Computed values

Formula & Space group & Case & Functional & Remark & Result \\
\hline
amorphous Al$_2$O$_3$ with a surface OH density of 7.2 nm⁻² & - & Si atom (in Cl2HSi; bonded to H and 2 Cl, and to O of the surface) of reacted SiHCl3 (split into Cl2H2OSi (with OH from the slab, with no bond to the surface) and Cl (on Al)), adsorbed at a surface density of 0.90 × 10¹⁴ per cm² & PBEsol ΔSCF on r2SCAN+rVV10 geometries & its lab check passed, but had no case like this; one small patch, and a learned potential made the glass; the surface is metastable, as it has a lower form; other products may be lower & Si 2p3/2 core ionization energy (relative to the vacuum level of the surface with no adsorbate, calibrated using one experimental peak) 107.78 eV \\
fcc Ir(100) roughened by a half-monolayer strip of its own atoms between two straight steps & - & step spacing ≈ 13.6 Å, surface cell area 74 Å² & PBEsol + Boltzmann transport & the same calculation in r2SCAN missed its lab check & surface diffuseness 1 − p (0 = fully specular) 0.551; dρ/d(1/t) per surface in the thick-film limit, averaged over transport directions 4.04 μΩ cm nm; thick-film resistivity increase times thickness per surface for current along [011], parallel to the steps 3.18 μΩ cm nm; thick-film resistivity increase times thickness per surface for current along [01$\bar{1}$], perpendicular to the steps 4.89 μΩ cm nm \\
tetragonal Hf$_{0.5}$Zr$_{0.5}$O$_2$ (P42/nmc) whose cation sites are 6.25% Al and 6.25% Ga and whose O sites are 3.12% vacant for charge compensation & - & unstressed, disorder represented by a single Hf$_{14}$Zr$_{14}$Al$_2$Ga$_2$O$_{62}$ quasirandom cell & DFT (r2SCAN) & not checked against measurements; the tetragonal cell is distorted, and is tetragonal only on average & theoretical VBM–CBM gap (counting any defect levels) 4.4 eV \\
IrSi(011) surface reaction SiHOC(CH$_3$)(CHC(CH$_3$)(O)) → SiOC(CH$_3$)(CHC(CH$_3$)(O)) + H (all species adsorbed, Si termination, axes b < a < c) & - & - & optB88-vdW//rev-vdW-DF2 & not checked against measurements & reaction energy relative to isolated adsorbed species, without coadsorbate interactions 0.51 eV \\
gas-phase reaction Rh(MeCp)(chd) → Rh(cyclo[CH2CHCHCHCHCH]) + cyclo[C(CH3)CHCH2CHCH] & - & chd: 1,3-cyclohexadiene & r2SCAN-D4//PBE0-D3(BJ) & the same calculation in ωB97M-V missed its lab check on main-group barriers; the saddle lies below the separated products & activation enthalpy at 298 K (one step) 268.5 kJ/mol \\
reaction in water in which H$_2$O$_2$ oxidizes the Si–H bond of Si(SiH$_3$)$_3$–H (a molecular model of silicon) & - & 3 more waters included explicitly, 1 mol dm⁻³ etchant, oxidation proceeds stepwise & PBE0-D3(BJ)/SMD//B3LYP-D4 & this method missed its lab check; the change with temperature is unreliable & log10 k (Eyring, per bond, k in s⁻¹, 80 °C, 1 M etchant) -9.3 \\
dissociation step *Si(CH$_3$)(CHCH$_2$) → *SiCHCH$_2$ + *CH$_3$ on the (111) facet of Cu & - & - & rev-vdW-DF2 & not checked against measurements & reaction energy relative to isolated adsorbed species, without coadsorbate interactions 0.87 eV \\
Pca2₁ Hf$_{0.5}$Zr$_{0.5}$O$_2$ with 9.38% Mg on cation sites, compensated by vacancies on 4.69% of O sites & - & unstressed, disorder represented by a single Zr$_{15}$Hf$_{14}$Mg$_3$O$_{61}$ quasirandom cell & DFT (LDA) & not checked against measurements; the cell is held, and may deform if free & average high-frequency dielectric constant ε$_∞$ 5.10 \\
MnP-type NiSi(010) / CsCl-type RhAl(110) junction & - & bottom-up sequence, lattice matching 4:9 (surface cells), largest strain 2.1%, in-plane rotation of close-packed rows 9° per successive crystal & RPBE & the same calculation in r2SCAN missed its lab check; an idealized interface & work of adhesion (W$_{adh}$) between the lower NiSi slab and the upper RhAl slab 2.45 J/m² \\
In(acac)3 adsorbed on bare β-Ga2O3(010) & - & coverage 0.49 per nm², intact & r2SCAN+rVV10 & partly dissociated, with a bond stretched by over 18%; the surface is metastable, as it has a lower form & E$_{def}$(surface) 2.46 eV; deformation energy of the adsorbate 5.88 eV; interaction energy of the deformed adsorbate and surface -14.00 eV; nonlocal dispersion contribution to the adsorption energy -1.37 eV \\
Ge-Ge cleavage by F⁻(aq) in SiGe modeled as the Ge(GeH$_3$)(SiH$_3$)(OH)-GeH$_3$ cluster & - & explicit solvation by 3 extra waters, 1 molar etchant, direct channel, not via an adduct & LC-ωPBE-D3(BJ)/SMD//B3LYP-D4 & this method missed its lab check; the vibrations don't confirm a saddle & relative Gibbs free energy of TS1 (Ge-F bond making, Ge-Ge bond breaking, 25 °C, separated reactants = 0) 146.1 kJ/mol \\
gas-phase reaction CoBr2 → CoBr + Br & - & - & ωB97M(2)//PBE0-D3(BJ) & - & bond dissociation energy at 298 K (as an enthalpy) 344.9 kJ/mol \\
4H-silicon carbide & P6$_3$mc, no. 186 & O$_{C}$–O$_{C}$ complex, 4H polytype, charge +1, spin 1/2, on the hexagonal site of C and the hexagonal site of C, about C1 symmetry, nucleus: Si with 3 C at 1.86 to 1.93 Å and 1 Si at 2.36 Å, 3.25 Å from the atom with the most spin & r2SCAN on HSE06 geometries & this charge is never the stable one & site spin magnetisation (Voronoi-cell integration) 0.036 electrons \\
isolated system of one neutral sodium atom and one neutral osmium atom & - & lowest-lying electronic state obtained & scalar-relativistic r2SCAN & - & splitting between the two lowest-energy electron configurations found (R = 1.6 Å) 0.10 eV; splitting between the two lowest-energy electron configurations found (R = 1.8 Å) 0.39 eV; splitting between the two lowest-energy electron configurations found (R = 2 Å) 0.35 eV; splitting between the two lowest-energy electron configurations found (R = 2.2 Å) 0.24 eV; splitting between the two lowest-energy electron configurations found (R = 2.4 Å) 0.15 eV \\
isolated system of one neutral hydrogen atom and one neutral carbon atom & - & lowest-lying state found, central collision (b = 0), energy in the centre-of-mass frame & scalar-relativistic ωB97M-V & not checked against measurements & turning-point distance for a collision energy of 1 eV 0.741 Å; turning-point distance for a collision energy of 3 eV 0.694 Å; turning-point distance for a collision energy of 10 eV 0.592 Å; turning-point distance for a collision energy of 30 eV 0.4547 Å; turning-point distance for a collision energy of 100 eV 0.2843 Å; turning-point distance for a collision energy of 300 eV 0.1495 Å \\
the gas-phase abstraction Ir(EtCp)(cod) + OH → Ir(cyclo[C(CHCH3)CHCHCHCH])(cod) + H2O & - & cod: 1,5-cyclooctadiene & ωB97X-D3(BJ) & - & activation entropy ΔS‡ at 298 K and 1 bar for the doublet pathway from isolated reactants -144.1 J/(mol K); ZPE contribution to ΔH‡ relative to the separated reactants on the doublet surface -2.9 kJ/mol \\
H$_3$O⁺-promoted hydrolysis of the Si–N bond of the Si3N4 model cluster Si(NH$_2$)$_2$F-NHSiH$_3$ in water & - & 1 further explicit water, etchant at 1 mol/L, associative path & r2SCAN-D4/SMD//B3LYP-D4 & this method missed its lab check; the change with temperature is unreliable; probably overstates the barrier, as another protonated group would leave first; with so few waters the separated reactants lie too high, so the etchant seems too reactive; ωB97M-V's Si-N barriers are far below those from measured etch rates & log10 k (Eyring, per bond, k in s⁻¹, 80 °C, 1 M etchant) 2.8; log10 k (Eyring, per bond, k in s⁻¹, 160 °C, 1 M etchant) 4.4 \\
amorphous In-Zn-O with In:Zn = 1:5 & - & O atom (bonded to 4 Zn; 2.98 Å from the defect) at an O vacancy holding one H (charge -1; as H on metal; the missing O was bonded to 4 Zn; nearest metals Zn at 1.8 Å, Zn at 1.9 Å, Zn at 2.1 Å, Zn at 2.7 Å and Zn at 3.1 Å) & DFT (r2SCAN) & not checked against measurements; a learned potential made the glass; it may ionize in a larger cell; metals trap two of the electrons, and in HSE06 such forms are almost never as stable as charge +1; without the cell's charged background, about 0.2 eV higher per unit of positive charge; with the core hole its sign may differ & initial-state O 1s core-level shift (CLS) from the mean O binding energy in the defect-free film 0.18 eV; initial-state oxygen 1s core-electron binding energy minus that of the same atom without the defect 0.00 eV \\
the gas-phase dissociative ionization e⁻ + B(allyl)Cl2 → BCl2⁺ + allyl + 2 e⁻ & - & - & B2GP-PLYP-D3(BJ)//ωB97X-D3(BJ) & not checked against measurements & thermodynamic threshold energy at 0 K 11.07 eV \\
gaseous SnF3⁺ & - & singlet, cation of: tin trifluoride & ωB97X-D3(BJ) & - & zero point energy (ZPE) 0.166 eV \\
wurtzite aluminum nitride & P6$_3$mc, no. 186 & point defect Ru$_{Al}$, N↑ − N↓ equivalent to 1 μB at q = +2 and 0 μB at q = +1 & DFT (r2SCAN) & such energies were too low in their lab check & vertical transition energy for radiative electron capture, initial charge state +2 3.82 eV; vertical optical ionization energy, hole to the valence band, initial charge state +2 1.08 eV \\
gaseous AgF2 & - & name: silver difluoride & ωB97X-D3(BJ) & - & Hirshfeld charge of the silver atom 0.79 e; charge on each fluorine atom by Hirshfeld partitioning -0.40 e; Hirshfeld spin population on the Ag atom 0.75; Hirshfeld N$_α$ − N$_β$ for each F atom 0.12 \\
isolated system of one neutral helium atom and one neutral osmium atom & - & lowest-energy electronic solution found, interaction potential in units of the bare nucleus–nucleus Coulomb energy & scalar-relativistic r2SCAN & not checked against measurements; lacks spin-orbit coupling, which matters here & φ(r = 0.6 Å) 0.0387; φ(r = 0.7 Å) 0.0262; φ(r = 0.8 Å) 0.0178; φ(r = 0.9 Å) 0.0121; φ(r = 1 Å) 0.00804; φ(r = 1.1 Å) 0.00529 \\
gaseous RhI2⁺ & - & rearranged, cation of: rhodium diiodide & ωB97M-V//ωB97X-D3(BJ) & - & GS spin multiplicity 3 \\
an adatom of Si on free-standing monolayer 2H-MoTe2 & - & - & hybrid DFT (HSE06) & the same atoms are lower as another defect; not checked against measurements & formation energy when neutral (from diamond-structure Si) 3.46 eV \\
wurtzite AlN with Zn on 8.33% of the cation sites and Ti on 8.33% of the cation sites & - & (0001) film at -2% biaxial strain, one quasi-random Al40Zn4Ti4N48 cell, single domain & DFT (LDA) & the same calculation in r2SCAN+rVV10 missed its lab check & piezoelectric strain coefficient d$_{33}$,f of a clamped thin film, normal to the film plane 3.80 pm/V \\
low-density amorphous structure of InGaZnO$_4$ at 5.53 grams per cubic centimetre & - & O atom (bonded to 2 In and 1 Zn; 3.04 Å from the defect) at interstitial H (charge -1; as H on metal; nearest metals Zn at 1.7 Å, In at 1.9 Å, Zn at 3.0 Å, Ga at 3.3 Å and Ga at 3.5 Å) & DFT (r2SCAN) & not checked against measurements; a learned potential made the glass; usually not the lowest form at this charge; without the cell's charged background, about 0.2 eV higher per unit of positive charge; with the core hole its sign may differ & initial-state O 1s core-level shift (CLS) from the mean O binding energy in the defect-free film -0.07 eV; initial-state oxygen 1s core-electron binding energy minus that of the same atom without the defect -0.15 eV \\
SiH2(NHtBu)2 adsorbed on a free monolayer of h-BN & - & coverage 0.74 per nm², intact & r2SCAN+rVV10 & not checked against measurements & adsorbate binding energy E$_b$ (more negative = stronger binding) -0.62 eV \\
gas-phase dissociation IrCp(CO)(PH3)⁻ → Ir(CO)(PH3)⁻ + Cp & - & - & ωB97M-V//ωB97X-D3(BJ) & not checked against measurements; the ion is at best metastable; a dipole-bound anion wouldn't show in this basis & reaction energy for dissociation at 0 K 2.75 eV \\
HZO & Pc, no. 7 & point defect C$_{O}$, polar orthorhombic phase, Hf and Zr in alternate (001) planes, charge +3, spin 1/2, on the O site with 2 Hf and 2 Zr at a mean 2.19 Å, about C1 symmetry, nucleus: Zr with 6 O at 2.06 to 2.19 Å and 1 C at 2.32 Å, 2.32 Å from the atom with the most spin & r2SCAN on HSE06 geometries & the isotropic part lacks core polarization; in a test radical the isotropic part was over 25% off the all-electron value & ⁹¹Zr dipolar hyperfine term T (A∥ = a$_{iso}$ + 2T) -5.40 MHz \\
gas-phase reaction InH2(NEt2) → InH + HNEt2 & - & - & ωB97M-V//PBE0-D3(BJ) & not checked against measurements & reaction enthalpy at 298 K 20.1 kJ/mol; reaction Gibbs free energy at 298 K and 1 bar -21 kJ/mol; reaction Gibbs free energy at 500 K and 1 bar -49 kJ/mol; reaction Gibbs free energy at 700 K and 1 bar -76 kJ/mol \\
OH-terminated amorphous TiO$_2$ (4.1 OH nm⁻²) & - & reaction Ru(tmm)(CO)3 → Ru(tmm)(CO)2* + CO (Ru(tmm)(CO)3 = tricarbonyl(trimethylenemethane)ruthenium) at a full inhibitor layer of butanethiol (bound by BuSH + OH* → C4H9S* + H2O; 2.7 per nm²), less one molecule per cell,, 1.46 nm² supercell, gas pressure 10 Pa & transition-state theory on rev-vdW-DF2//r2SCAN+rVV10 & not checked against measurements; from a constrained structure, not a true saddle; one patch of a glass that a learned potential made; with estimated vibrations & log10 of the surface reaction rate constant relative to the adsorbed state, k in s⁻¹, T = 250 °C -4.3 \\